Computed values

- SrCaNF (R3m): r²SCAN powder SHG coefficient 18.3 pm/V, maximum SHG coefficient d for parallel pump and harmonic polarizations 27.2 pm/V, Miller's delta 0.525 pm/V
- MgP2 (P43212): r²SCAN powder SHG coefficient 0.00 pm/V, maximum SHG coefficient d for parallel pump and harmonic polarizations 0.00 pm/V
- Y3MgAlS7 (P63): r²SCAN powder SHG coefficient 4.24 pm/V, maximum SHG coefficient d for parallel pump and harmonic polarizations 10.2 pm/V, Miller's delta 0.033 pm/V
- ZnBeSe2 (Pna21): r²SCAN powder SHG coefficient 6.67 pm/V, maximum SHG coefficient d for parallel pump and harmonic polarizations 14.2 pm/V, Miller's delta 0.055 pm/V
- RhSbTe (P213): r²SCAN powder SHG coefficient 52.3 pm/V, maximum SHG coefficient d for parallel pump and harmonic polarizations 71.5 pm/V, refr. index 4.813, Miller's delta 0.005 pm/V
- Nb2RuPdSn2 (I-42d): r²SCAN powder SHG coefficient 188 pm/V, maximum SHG coefficient d for parallel pump and harmonic polarizations 257 pm/V, Miller's delta 0.015 pm/V
- ABW-type RbAlSiO4: r²SCAN powder SHG coefficient 0.28 pm/V, maximum SHG coefficient d for parallel pump and harmonic polarizations 0.46 pm/V, Miller's delta 0.106 pm/V
- Hf2TiPd4Sb4 (I-42m): r²SCAN powder SHG coefficient 118 pm/V, maximum SHG coefficient d for parallel pump and harmonic polarizations 162 pm/V, Miller's delta 0.024 pm/V
- BiAlTeCl4 (I-4): r²SCAN powder SHG coefficient 1.65 pm/V, maximum SHG coefficient d for parallel pump and harmonic polarizations 2.26 pm/V, Miller's delta 0.064 pm/V
- Zn2SnSiN4 (I-4): r²SCAN powder SHG coefficient 4.97 pm/V, maximum SHG coefficient d for parallel pump and harmonic polarizations 6.79 pm/V, Miller's delta 0.048 pm/V
- SrCaMo2O8 (I-4m2): r²SCAN powder SHG coefficient 0.21 pm/V, maximum SHG coefficient d for parallel pump and harmonic polarizations 0.28 pm/V, Miller's delta 0.022 pm/V
- beryllium monosulfide (BeS) (P63mc): r²SCAN powder SHG coefficient 1.69 pm/V, maximum SHG coefficient d for parallel pump and harmonic polarizations 3.30 pm/V, Miller's delta 0.027 pm/V
- La3CuSiSe7 (P63): r²SCAN powder SHG coefficient 5.23 pm/V, maximum SHG coefficient d for parallel pump and harmonic polarizations 6.09 pm/V, Miller's delta 0.018 pm/V
- K3Na2LiTeO6 (Cc): r²SCAN powder SHG coefficient 0.32 pm/V, maximum SHG coefficient d for parallel pump and harmonic polarizations 0.64 pm/V, Miller's delta 0.055 pm/V
- AgMg2InTe4 (I-42m): r²SCAN powder SHG coefficient 32.1 pm/V, maximum SHG coefficient d for parallel pump and harmonic polarizations 43.9 pm/V, Miller's delta 0.176 pm/V
- dialuminum triselenide (Al2Se3) (Cc): r²SCAN powder SHG coefficient 12.6 pm/V, maximum SHG coefficient d for parallel pump and harmonic polarizations 19.1 pm/V, Miller's delta 0.138 pm/V
- CaMg2BiP (P3m1): r²SCAN powder SHG coefficient 29.9 pm/V, maximum SHG coefficient d for parallel pump and harmonic polarizations 39.7 pm/V, Miller's delta 0.061 pm/V
- TlBSe3 (Cc): r²SCAN powder SHG coefficient 30.3 pm/V, maximum SHG coefficient d for parallel pump and harmonic polarizations 59.7 pm/V, Miller's delta 0.127 pm/V
- Ag2Cu2TiS4 (I-42m): r²SCAN powder SHG coefficient 35.4 pm/V, maximum SHG coefficient d for parallel pump and harmonic polarizations 48.4 pm/V, Miller's delta 0.139 pm/V
- C5H9LuN2O8 (C2221): r²SCAN powder SHG coefficient 0.26 pm/V, maximum SHG coefficient d for parallel pump and harmonic polarizations 0.35 pm/V, Miller's delta 0.072 pm/V
- AgIn4AlSe8 (P-42m): r²SCAN powder SHG coefficient 33.0 pm/V, maximum SHG coefficient d for parallel pump and harmonic polarizations 45.1 pm/V, Miller's delta 0.160 pm/V
- ScSbSe3 (R3m): r²SCAN powder SHG coefficient 156 pm/V, maximum SHG coefficient d for parallel pump and harmonic polarizations 220 pm/V, Miller's delta 0.112 pm/V
- HgZn2Te3 (Cc): r²SCAN powder SHG coefficient 107 pm/V, maximum SHG coefficient d for parallel pump and harmonic polarizations 150 pm/V, Miller's delta 0.186 pm/V
- AgInSnTe4 (I-4): r²SCAN powder SHG coefficient 194 pm/V, maximum SHG coefficient d for parallel pump and harmonic polarizations 265 pm/V, Miller's delta 0.219 pm/V
- AgGaTeS (I212121): r²SCAN powder SHG coefficient 32.8 pm/V, maximum SHG coefficient d for parallel pump and harmonic polarizations 44.8 pm/V, Miller's delta 0.097 pm/V
- InAl2As3 (Cc): r²SCAN powder SHG coefficient 39.6 pm/V, maximum SHG coefficient d for parallel pump and harmonic polarizations 54.5 pm/V, Miller's delta 0.072 pm/V
- wurtzite zinc monoselenide (P63mc): r²SCAN powder SHG coefficient 12.0 pm/V, maximum SHG coefficient d for parallel pump and harmonic polarizations 24.8 pm/V, Miller's delta 0.081 pm/V
- zinc diarsenide (ZnAs2) (I4122): r²SCAN powder SHG coefficient 0.00 pm/V, maximum SHG coefficient d for parallel pump and harmonic polarizations 0.00 pm/V
- ScTiTaO6 (P42nm): r²SCAN powder SHG coefficient 2.80 pm/V, maximum SHG coefficient d for parallel pump and harmonic polarizations 3.15 pm/V, Miller's delta 0.031 pm/V
- BiGeF5 (P1): r²SCAN powder SHG coefficient 1.74 pm/V, maximum SHG coefficient d for parallel pump and harmonic polarizations 3.97 pm/V, Miller's delta 0.243 pm/V
- ordered ZnSe0.75S0.25 (R3m): r²SCAN powder SHG coefficient 15.8 pm/V, maximum SHG coefficient d for parallel pump and harmonic polarizations 22.5 pm/V, Miller's delta 0.115 pm/V
- germanium(II) sulfide (GeS) (Imm2): r²SCAN powder SHG coefficient 21.9 pm/V, maximum SHG coefficient d for parallel pump and harmonic polarizations 50.3 pm/V, Miller's delta 0.062 pm/V